DFT results

compound, case, method, remark, result
non-crystalline InGaZnO4, "O atom (neighbours Ga at 1.88 Å (which has 4 O), Ga at 1.97 Å (5 O), Zn at 2.05 Å (4 O), Zn at 2.07 Å (4 O)), defect-free, melt-quenched sample 4, broadened by 1 eV, energy scale aligned to the experimental peak of ZnO", r2SCAN with a full core hole, such values missed their lab check; a learned potential made the glass, O K-edge onset energy (σ = 0.25 Mb) 532.82 eV; intensity-weighted mean energy of the O K-edge absorption (528–548 eV) 538.89 eV; O K-edge NEXAFS peak position (1st of 2) 535.1 eV; energy of the 2nd of 2 peaks in the O K-edge XANES 541.3 eV
amorphous In-Ga oxide (In:Ga = 3:1), "O atom (neighbours In at 2.12 Å (which has 5 O), In at 2.17 Å (6 O), In at 2.17 Å (5 O)), defect-free, quenched sample 3, 1 eV broadening, energy scale calibrated to ZnO's measured peak", LAK with a full core hole on r2SCAN geometries, such values missed their lab check; a learned potential made the glass, O K-edge onset energy (σ = 0.25 Mb) 531.37 eV; intensity-weighted mean energy of the O K-edge absorption (528–548 eV) 537.96 eV; O K-edge NEXAFS peak position (1st of 3) 532.9 eV; energy of the 2nd of 3 peaks in the O K-edge XANES 535.7 eV; O K-edge photoabsorption peak location (no. 3 of 3) 538.6 eV
amorphous In-Ga-Zn oxide (In:Ga:Zn = 5:1:3), "O atom (neighbours Ga at 1.87 Å (which has 4 O), Zn at 1.98 Å (4 O), In at 2.14 Å (5 O), Zn at 2.31 Å (4 O)), defect-free, quenched sample 4, 1 eV broadening, energy scale calibrated to ZnO's measured peak", r2SCAN with a full core hole, such values missed their lab check; a learned potential made the glass, O K-edge onset energy (σ = 0.25 Mb) 532.26 eV; intensity-weighted mean energy of the O K-edge absorption (528–548 eV) 538.38 eV; O K-edge NEXAFS peak position (1st of 2) 535.1 eV; energy of the 2nd of 2 peaks in the O K-edge XANES 543.4 eV
"amorphous multicomponent oxide with In, Ga and Zn cations in a mole ratio of 1:3:2", "O atom (neighbours Ga at 1.95 Å (which has 5 O), Zn at 1.96 Å (4 O), Zn at 2.00 Å (4 O), In at 2.20 Å (5 O)), defect-free, melt-quenched sample 3, broadened by 1 eV, energy scale aligned to the experimental peak of ZnO", r2SCAN with a full core hole, such values missed their lab check; a learned potential made the glass, O K-edge onset energy (σ = 0.25 Mb) 532.38 eV; intensity-weighted mean energy of the O K-edge absorption (528–548 eV) 538.75 eV; O K-edge NEXAFS peak position (1st of 3) 534.4 eV; energy of the 2nd of 3 peaks in the O K-edge XANES 537.7 eV; O K-edge photoabsorption peak location (no. 3 of 3) 540.7 eV
amorphous In-Ga-Zn oxide (In:Ga:Zn = 1:1:2), "O atom (neighbours Ga at 1.80 Å (which has 4 O), Zn at 1.96 Å (4 O), Zn at 1.96 Å (4 O)), defect-free, quenched sample 2, 1 eV broadening, energy scale calibrated to ZnO's measured peak", r2SCAN with a full core hole, such values missed their lab check; a learned potential made the glass, O K-edge onset energy (σ = 0.25 Mb) 532.12 eV; intensity-weighted mean energy of the O K-edge absorption (528–548 eV) 538.51 eV; O K-edge NEXAFS peak position (1st of 3) 535.5 eV; energy of the 2nd of 3 peaks in the O K-edge XANES 537.1 eV; O K-edge photoabsorption peak location (no. 3 of 3) 541.1 eV
amorphous In-Ga-Zn oxide (In:Ga:Zn = 10:1:1), "O atom (neighbours In at 2.10 Å (which has 6 O), Ga at 2.11 Å (5 O), In at 2.16 Å (6 O), In at 2.17 Å (6 O)), defect-free, quenched sample 2, 1 eV broadening, energy scale calibrated to ZnO's measured peak", r2SCAN with a full core hole, such values missed their lab check; a learned potential made the glass, O K-edge onset energy (σ = 0.25 Mb) 531.92 eV; intensity-weighted mean energy of the O K-edge absorption (528–548 eV) 538.42 eV; O K-edge NEXAFS peak position (1st of 3) 534.3 eV; energy of the 2nd of 3 peaks in the O K-edge XANES 539.1 eV; O K-edge photoabsorption peak location (no. 3 of 3) 544.5 eV
"amorphous multicomponent oxide with In, Ga and Zn cations in a mole ratio of 2:1:2", "O atom (neighbours Zn at 1.93 Å (which has 4 O), Zn at 1.98 Å (4 O), Zn at 2.00 Å (4 O), In at 2.11 Å (5 O); 2.29 Å from the defect) at an O vacancy (charge +2; the missing O was bonded to 1 Ga and 3 Zn; nearest metals Ga at 1.8 Å, Zn at 2.0 Å, Zn at 2.2 Å, Zn at 2.7 Å and In at 3.6 Å), broadening of 1 eV, energy axis shifted so the ZnO peak matches experiment", LAK with a full core hole on r2SCAN geometries, such values missed their lab check; a learned potential made the glass, O K-edge onset energy (σ = 0.25 Mb) 531.88 eV; intensity-weighted mean energy of the O K-edge absorption (528–548 eV) 538.31 eV; O K-edge NEXAFS peak position (1st of 2) 533.7 eV; energy of the 2nd of 2 peaks in the O K-edge XANES 537.0 eV
"amorphous multicomponent oxide with In, Ga and Zn cations in a mole ratio of 4:1:1", "O atom (neighbours In at 2.06 Å (which has 5 O), In at 2.07 Å (6 O), In at 2.12 Å (5 O), Zn at 2.48 Å (5 O)), defect-free, melt-quenched sample 4, broadened by 1 eV, energy scale aligned to the experimental peak of ZnO", LAK with a full core hole on r2SCAN geometries, such values missed their lab check; a learned potential made the glass, O K-edge onset energy (σ = 0.25 Mb) 531.33 eV; intensity-weighted mean energy of the O K-edge absorption (528–548 eV) 538.24 eV; O K-edge NEXAFS peak position (1st of 3) 532.9 eV; energy of the 2nd of 3 peaks in the O K-edge XANES 537.9 eV; O K-edge photoabsorption peak location (no. 3 of 3) 540.2 eV
"amorphous multicomponent oxide with In, Ga and Zn cations in a mole ratio of 4:2:3", "O atom (neighbours Ga at 1.81 Å (which has 4 O), Ga at 1.85 Å (4 O), Zn at 2.13 Å (4 O), In at 2.35 Å (6 O); 3.1 Å from the defect) at an O vacancy (charge +2; the missing O was bonded to 1 In, 1 Ga and 2 Zn; nearest metals Zn at 2.3 Å, Zn at 2.3 Å, Ga at 2.9 Å, Ga at 3.2 Å and In at 3.7 Å), broadening of 1 eV, energy axis shifted so the ZnO peak matches experiment", r2SCAN with half a core hole, such values missed their lab check; a learned potential made the glass; includes a lasting rearrangement of the glass, O K-edge onset energy (σ = 0.25 Mb) 533.01 eV; intensity-weighted mean energy of the O K-edge absorption (528–548 eV) 539.15 eV; O K-edge NEXAFS peak position (1st of 3) 535.4 eV; energy of the 2nd of 3 peaks in the O K-edge XANES 537.4 eV; O K-edge photoabsorption peak location (no. 3 of 3) 541.8 eV
non-crystalline In2O3, "O atom (neighbours In at 2.08 Å (which has 5 O), In at 2.08 Å (5 O), In at 2.30 Å (6 O)), defect-free, melt-quenched sample 3, broadened by 1 eV, energy scale aligned to the experimental peak of ZnO", r2SCAN with a full core hole, such values missed their lab check; a learned potential made the glass, O K-edge onset energy (σ = 0.25 Mb) 530.60 eV; intensity-weighted mean energy of the O K-edge absorption (528–548 eV) 538.14 eV; O K-edge NEXAFS peak position (1st of 3) 532.7 eV; energy of the 2nd of 3 peaks in the O K-edge XANES 535.0 eV; O K-edge photoabsorption peak location (no. 3 of 3) 537.2 eV
"amorphous multicomponent oxide with In, Ga and Zn cations in a mole ratio of 3:1:1", "O atom (neighbours Ga at 1.84 Å (which has 4 O), In at 2.12 Å (5 O), In at 2.15 Å (6 O)), defect-free, melt-quenched sample 2, broadened by 1 eV, energy scale aligned to the experimental peak of ZnO", LAK with a full core hole on r2SCAN geometries, such values missed their lab check; a learned potential made the glass, O K-edge onset energy (σ = 0.25 Mb) 531.85 eV; intensity-weighted mean energy of the O K-edge absorption (528–548 eV) 538.48 eV; O K-edge NEXAFS peak position (1st of 4) 533.9 eV; energy of the 2nd of 4 peaks in the O K-edge XANES 536.2 eV; O K-edge photoabsorption peak location (no. 3 of 4) 541.7 eV; energy of the 4th of 4 peaks in the oxygen K-edge X-ray absorption spectrum 545.1 eV
"amorphous multicomponent oxide with In, Ga and Zn cations in a mole ratio of 2:1:1", "O atom (neighbours Zn at 1.88 Å (which has 4 O), In at 2.15 Å (5 O), In at 2.19 Å (5 O)), defect-free, melt-quenched sample 4, broadened by 1 eV, energy scale aligned to the experimental peak of ZnO", r2SCAN with a full core hole, such values missed their lab check; a learned potential made the glass, O K-edge onset energy (σ = 0.25 Mb) 531.38 eV; intensity-weighted mean energy of the O K-edge absorption (528–548 eV) 538.14 eV; O K-edge NEXAFS peak position (1st of 3) 533.3 eV; energy of the 2nd of 3 peaks in the O K-edge XANES 541.0 eV; O K-edge photoabsorption peak location (no. 3 of 3) 543.4 eV
"amorphous multicomponent oxide with In, Ga and Zn cations in a mole ratio of 5:1:6", "mean spectrum of 8 random O atoms, defect-free, melt-quenched sample 3, broadened by 1 eV, energy scale aligned to the experimental peak of ZnO", r2SCAN with a full core hole, such values missed their lab check; a learned potential made the glass, O K-edge onset energy (σ = 0.25 Mb) 531.71 eV; intensity-weighted mean energy of the O K-edge absorption (528–548 eV) 538.47 eV; O K-edge absorption peak energy (single peak) 533.8 eV
"amorphous multicomponent oxide with In, Ga and Zn cations in a mole ratio of 1:3:6", "O atom (neighbours Ga at 1.86 Å (which has 4 O), Ga at 1.86 Å (4 O), Zn at 2.06 Å (4 O); 2.3 Å from the defect) at an O vacancy (charge +2; the missing O was bonded to 1 In, 1 Ga and 1 Zn; nearest metals Ga at 2.3 Å, Zn at 2.4 Å, In at 2.5 Å, Ga at 2.7 Å and Zn at 3.2 Å), broadening of 1 eV, energy axis shifted so the ZnO peak matches experiment", r2SCAN with a full core hole, such values missed their lab check; a learned potential made the glass, O K-edge onset energy (σ = 0.25 Mb) 531.97 eV; intensity-weighted mean energy of the O K-edge absorption (528–548 eV) 538.75 eV; O K-edge NEXAFS peak position (1st of 3) 534.1 eV; energy of the 2nd of 3 peaks in the O K-edge XANES 537.1 eV; O K-edge photoabsorption peak location (no. 3 of 3) 542.2 eV
In-Zn-O in the amorphous phase (In:Zn at. ratio 1:3), O atom (of those within 4 Å) whose 1s level changes most at an O vacancy (charge +2), LAK with a full core hole on r2SCAN geometries, such values missed their lab check; a learned potential made the glass; some sites include a lasting rearrangement of the glass, "⟨E_onset⟩ of the O K edge (mean of 16 sites, σ_abs = 0.25 Mb, broadening 1 eV, aligned to exp. ZnO peak) 531.37 eV; minimum O K-edge absorption onset over 16 sites (cross-section threshold 0.25 Mb, 1 eV broadening, calibrated to the measured ZnO peak) 530.71 eV; O K-edge XANES onset energy (maximum across 16 sites, 0.25 Mb cross-section criterion, 1 eV broadening, energy scale aligned with the measured ZnO peak) 531.77 eV; site-to-site variation in the oxygen K-edge onset (1σ, 16 sites) 0.27 eV; onset energy of oxygen K-shell absorption (0.25 Mb crossing, 1 eV spectral broadening, calibrated with the measured ZnO peak, average of the 4 atoms with bonds to 2 In and 2 Zn) 531.43 eV; onset energy of oxygen K-shell absorption (0.25 Mb crossing, 1 eV spectral broadening, calibrated with the measured ZnO peak, average of the 6 atoms with bonds to 1 In and 3 Zn) 531.54 eV"
amorphous In-Ga-Zn oxide (In:Ga:Zn = 3:1:2), "O atom (neighbours Zn at 1.91 Å (which has 4 O), In at 2.03 Å (4 O), In at 2.12 Å (5 O)), defect-free, quenched sample 3, 1 eV broadening, energy scale calibrated to ZnO's measured peak", r2SCAN with a full core hole, such values missed their lab check; a learned potential made the glass, O K-edge onset energy (σ = 0.25 Mb) 531.51 eV; intensity-weighted mean energy of the O K-edge absorption (528–548 eV) 538.39 eV; O K-edge NEXAFS peak position (1st of 2) 533.6 eV; energy of the 2nd of 2 peaks in the O K-edge XANES 535.8 eV
amorphous In-Zn oxide (In:Zn = 1:1), "O atom (neighbours Zn at 1.98 Å (which has 4 O), Zn at 1.99 Å (4 O), In at 2.12 Å (6 O), In at 2.38 Å (6 O)), defect-free, quenched sample 3, 1 eV broadening, energy scale calibrated to ZnO's measured peak", r2SCAN with half a core hole, such values missed their lab check; a learned potential made the glass, O K-edge onset energy (σ = 0.25 Mb) 531.70 eV; intensity-weighted mean energy of the O K-edge absorption (528–548 eV) 538.45 eV; O K-edge NEXAFS peak position (1st of 2) 534.0 eV; energy of the 2nd of 2 peaks in the O K-edge XANES 538.2 eV
amorphous In-Ga oxide (In:Ga = 1:1), "O atom (neighbours Ga at 1.83 Å (which has 4 O), Ga at 1.92 Å (4 O), In at 2.12 Å (5 O); 3.94 Å from the defect) at an O vacancy (charge +2; the missing O was bonded to 1 In and 2 Ga; nearest metals Ga at 1.7 Å, Ga at 1.8 Å, In at 2.1 Å, Ga at 3.0 Å and Ga at 3.2 Å), 1 eV broadening, energy scale calibrated to ZnO's measured peak", r2SCAN with half a core hole, such values missed their lab check; a learned potential made the glass, O K-edge onset energy (σ = 0.25 Mb) 532.64 eV; intensity-weighted mean energy of the O K-edge absorption (528–548 eV) 539.01 eV; O K-edge NEXAFS peak position (1st of 3) 536.6 eV; energy of the 2nd of 3 peaks in the O K-edge XANES 538.6 eV; O K-edge photoabsorption peak location (no. 3 of 3) 544.8 eV
amorphous In-Ga-Zn oxide (In:Ga:Zn = 2:2:1), "O atom (neighbours Ga at 1.92 Å (which has 5 O), In at 2.05 Å (5 O), In at 2.12 Å (6 O)), defect-free, quenched sample 4, 1 eV broadening, energy scale calibrated to ZnO's measured peak", r2SCAN with half a core hole, such values missed their lab check; a learned potential made the glass, O K-edge onset energy (σ = 0.25 Mb) 531.41 eV; intensity-weighted mean energy of the O K-edge absorption (528–548 eV) 538.85 eV; O K-edge NEXAFS peak position (1st of 4) 534.2 eV; energy of the 2nd of 4 peaks in the O K-edge XANES 539.7 eV; O K-edge photoabsorption peak location (no. 3 of 4) 541.5 eV; energy of the 4th of 4 peaks in the oxygen K-edge X-ray absorption spectrum 545.6 eV